According to r2SCAN on r2SCAN+rVV10 geometries, a surface Ru atom (bonded to 9 Ru, and to C of the adsorbate; level with the adsorbate-free surface's top heavy atom; one of 2 alike) beside intact adsorbed hexafluorobutadiene on clean Ru(0001) (coverage 0.99 per nm²) has a Ru Bader charge (ground state) of 0.10 e and a QTAIM charge of Ru in the presence of the core hole, including the hole's charge of -0.21 e.